Simulation summary

Within r²SCAN on r²SCAN+rVV10 geometries, a free-standing (001) film of 6 cation layers cut from monoclinic (P21/c) ZrO2 (2×1 cell, bare, doped with 2 N for O and 1 O vacancy per 54 Å² cell, dopants in the second cation layer) (remark: the same calculation in r2SCAN+rVV10 missed its lab check; includes a move of the O vacancy to the surface; the doped film is only metastable with the dopants in the middle) is found to have a segregation energy from the film's middle (negative if favorable) of -0.282 eV per N.